Simulation summary

Sr<sub>2</sub>Pd<sub>5</sub>Zn<sub>5</sub> in Pmmm by r2SCAN -> Drude plasma frequency 4.55 eV, v<sub>F</sub>,rms 6.80 ×10⁵ m/s, ρ<sub>0λ</sub> product 17.4 ×10⁻¹⁶ Ω m², lowest free-carrier plasma energy 3.51 eV, largest principal plasma frequency 6.01 eV, ρλ product along the best axis 11.0 ×10⁻¹⁶ Ω m²
LaY<sub>5</sub>Mg<sub>6</sub> in Cmmm by r2SCAN -> Drude plasma frequency 2.72 eV, v<sub>F</sub>,rms 2.69 ×10⁵ m/s, ρ<sub>0λ</sub> product 19.3 ×10⁻¹⁶ Ω m², lowest free-carrier plasma energy 2.43 eV, largest principal plasma frequency 2.94 eV, ρλ product along the best axis 17.1 ×10⁻¹⁶ Ω m²
TaNiAs<sub>2</sub> in Pnma by r2SCAN -> Drude plasma frequency 2.78 eV, v<sub>F</sub>,rms 3.71 ×10⁵ m/s, ρ<sub>0λ</sub> product 25.1 ×10⁻¹⁶ Ω m², lowest free-carrier plasma energy 2.33 eV, largest principal plasma frequency 3.00 eV, ρλ product along the best axis 21.6 ×10⁻¹⁶ Ω m²
La<sub>5</sub>PtIn<sub>2</sub> in Pbam by r2SCAN -> Drude plasma frequency 2.01 eV, v<sub>F</sub>,rms 2.15 ×10⁵ m/s, ρ<sub>0λ</sub> product 28.4 ×10⁻¹⁶ Ω m², lowest free-carrier plasma energy 1.82 eV, largest principal plasma frequency 2.30 eV, ρλ product along the best axis 21.1 ×10⁻¹⁶ Ω m²
Ca<sub>2</sub>MgNi<sub>3</sub>Ge<sub>4</sub> in P-4m2 by r2SCAN -> Drude plasma frequency 4.72 eV, v<sub>F</sub>,rms 5.53 ×10⁵ m/s, ρ<sub>0λ</sub> product 12.7 ×10⁻¹⁶ Ω m², lowest free-carrier plasma energy 3.67 eV, largest principal plasma frequency 5.17 eV, ρλ product along the best axis 10.7 ×10⁻¹⁶ Ω m²
Ti4NbCo3 in Pmmm by r2SCAN -> Drude plasma frequency 4.27 eV, v<sub>F</sub>,rms 3.61 ×10⁵ m/s, ρ<sub>0λ</sub> product 10.5 ×10⁻¹⁶ Ω m², lowest free-carrier plasma energy 3.66 eV, largest principal plasma frequency 4.90 eV, ρλ product along the best axis 8.36 ×10⁻¹⁶ Ω m²
V2CP MAX phase in P63/mmc by r2SCAN -> Drude plasma frequency 4.07 eV, v<sub>F</sub>,rms 4.16 ×10⁵ m/s, ρ<sub>0λ</sub> product 12.8 ×10⁻¹⁶ Ω m², lowest free-carrier plasma energy 3.83 eV, largest principal plasma frequency 4.50 eV, ρλ product along the best axis 11.4 ×10⁻¹⁶ Ω m²
La3Mg4In4 in Immm by r2SCAN -> Drude plasma frequency 2.41 eV, v<sub>F</sub>,rms 4.44 ×10⁵ m/s, ρ<sub>0λ</sub> product 40.2 ×10⁻¹⁶ Ω m², lowest free-carrier plasma energy 1.67 eV, largest principal plasma frequency 2.98 eV, ρλ product along the best axis 26.8 ×10⁻¹⁶ Ω m²
AgZn<sub>2</sub>Al in Pmmm by r2SCAN -> Drude plasma frequency 7.56 eV, v<sub>F</sub>,rms 11.5 ×10⁵ m/s, ρ<sub>0λ</sub> product 10.6 ×10⁻¹⁶ Ω m², lowest free-carrier plasma energy 6.64 eV, largest principal plasma frequency 8.13 eV, ρλ product along the best axis 9.31 ×10⁻¹⁶ Ω m²
Ti<sub>4</sub>CoNiP<sub>2</sub> in Pm by r2SCAN -> Drude plasma frequency 3.10 eV, v<sub>F</sub>,rms 2.89 ×10⁵ m/s, ρ<sub>0λ</sub> product 15.6 ×10⁻¹⁶ Ω m², lowest free-carrier plasma energy 2.22 eV, largest principal plasma frequency 3.84 eV, ρλ product along the best axis 10.8 ×10⁻¹⁶ Ω m²
Au<sub>5</sub>Sn in P-1 by r2SCAN -> Drude plasma frequency 7.11 eV, v<sub>F</sub>,rms 10.6 ×10⁵ m/s, ρ<sub>0λ</sub> product 10.7 ×10⁻¹⁶ Ω m², lowest free-carrier plasma energy 6.39 eV, largest principal plasma frequency 7.56 eV, ρλ product along the best axis 9.76 ×10⁻¹⁶ Ω m²
Sr2CaPdPt6B2 in R-3m by r2SCAN -> Drude plasma frequency 2.79 eV, v<sub>F</sub>,rms 5.35 ×10⁵ m/s, ρ<sub>0λ</sub> product 35.8 ×10⁻¹⁶ Ω m², lowest free-carrier plasma energy 2.35 eV, largest principal plasma frequency 3.52 eV, ρλ product along the best axis 24.2 ×10⁻¹⁶ Ω m²
MgAg<sub>6</sub>Zn in P-6m2 by r2SCAN -> Drude plasma frequency 7.42 eV, v<sub>F</sub>,rms 12.2 ×10⁵ m/s, ρ<sub>0λ</sub> product 11.7 ×10⁻¹⁶ Ω m², lowest free-carrier plasma energy 6.91 eV, largest principal plasma frequency 8.36 eV, ρλ product along the best axis 9.61 ×10⁻¹⁶ Ω m²
Na<sub>5</sub>Sr<sub>3</sub> in P4/mmm by r2SCAN -> Drude plasma frequency 3.93 eV, v<sub>F</sub>,rms 5.81 ×10⁵ m/s, ρ<sub>0λ</sub> product 19.6 ×10⁻¹⁶ Ω m², lowest free-carrier plasma energy 3.88 eV, largest principal plasma frequency 3.96 eV, ρλ product along the best axis 19.3 ×10⁻¹⁶ Ω m²
Sc<sub>8</sub>RuIr<sub>2</sub> in C2/m by r2SCAN -> Drude plasma frequency 2.10 eV, v<sub>F</sub>,rms 1.82 ×10⁵ m/s, ρ<sub>0λ</sub> product 22.7 ×10⁻¹⁶ Ω m², lowest free-carrier plasma energy 1.59 eV, largest principal plasma frequency 2.34 eV, ρλ product along the best axis 17.7 ×10⁻¹⁶ Ω m²
Y<sub>2</sub>Mn<sub>17</sub>C<sub>2</sub> in P1 by r2SCAN -> Drude plasma frequency 1.12 eV, v<sub>F</sub>,rms 1.01 ×10⁵ m/s, ρ<sub>0λ</sub> product 43.7 ×10⁻¹⁶ Ω m², lowest free-carrier plasma energy 1.03 eV, largest principal plasma frequency 1.20 eV, ρλ product along the best axis 39.6 ×10⁻¹⁶ Ω m²
TiMo2Te6 in C2/m by r2SCAN+rVV10 -> Drude plasma frequency 1.82 eV, v<sub>F</sub>,rms 3.16 ×10⁵ m/s, ρ<sub>0λ</sub> product 51.3 ×10⁻¹⁶ Ω m², lowest free-carrier plasma energy 1.24 eV, largest principal plasma frequency 2.24 eV, ρλ product along the best axis 34.4 ×10⁻¹⁶ Ω m²
BaAg<sub>2</sub> in I4<sub>1</sub>/amd by r2SCAN -> Drude plasma frequency 3.68 eV, v<sub>F</sub>,rms 5.84 ×10⁵ m/s, ρ<sub>0λ</sub> product 23.3 ×10⁻¹⁶ Ω m², lowest free-carrier plasma energy 3.11 eV, largest principal plasma frequency 4.62 eV, ρλ product along the best axis 15.3 ×10⁻¹⁶ Ω m²
Ni<sub>2</sub>IrPt in P4/mmm by r2SCAN -> Drude plasma frequency 4.25 eV, v<sub>F</sub>,rms 3.46 ×10⁵ m/s, ρ<sub>0λ</sub> product 10.4 ×10⁻¹⁶ Ω m², lowest free-carrier plasma energy 2.68 eV, largest principal plasma frequency 4.85 eV, ρλ product along the best axis 8.07 ×10⁻¹⁶ Ω m²
Fe2Rh3Pd in P4/mmm by r2SCAN -> Drude plasma frequency 5.27 eV, v<sub>F</sub>,rms 5.72 ×10⁵ m/s, ρ<sub>0λ</sub> product 12.2 ×10⁻¹⁶ Ω m², lowest free-carrier plasma energy 4.02 eV, largest principal plasma frequency 5.79 eV, ρλ product along the best axis 9.81 ×10⁻¹⁶ Ω m²
MoMnCo<sub>4</sub> in F-43m by r2SCAN -> Drude plasma frequency 3.15 eV, v<sub>F</sub>,rms 2.20 ×10⁵ m/s, ρ<sub>0λ</sub> product 12.5 ×10⁻¹⁶ Ω m², spin polarization of the current 44 %
YScRh<sub>4</sub>Ga<sub>2</sub> in P4/mmm by r2SCAN -> Drude plasma frequency 2.70 eV, v<sub>F</sub>,rms 5.53 ×10⁵ m/s, ρ<sub>0λ</sub> product 41.0 ×10⁻¹⁶ Ω m², lowest free-carrier plasma energy 2.47 eV, largest principal plasma frequency 3.11 eV, ρλ product along the best axis 28.9 ×10⁻¹⁶ Ω m²
Ti<sub>4</sub>V<sub>3</sub>Co<sub>5</sub> in Amm2 by r2SCAN -> Drude plasma frequency 2.21 eV, v<sub>F</sub>,rms 1.59 ×10⁵ m/s, ρ<sub>0λ</sub> product 16.9 ×10⁻¹⁶ Ω m², lowest free-carrier plasma energy 1.66 eV, largest principal plasma frequency 2.74 eV, ρλ product along the best axis 11.1 ×10⁻¹⁶ Ω m²
SrNi<sub>4</sub>Al<sub>8</sub> in I4/mmm by r2SCAN -> Drude plasma frequency 3.92 eV, v<sub>F</sub>,rms 5.43 ×10⁵ m/s, ρ<sub>0λ</sub> product 19.7 ×10⁻¹⁶ Ω m², lowest free-carrier plasma energy 3.37 eV, largest principal plasma frequency 4.16 eV, ρλ product along the best axis 18.0 ×10⁻¹⁶ Ω m²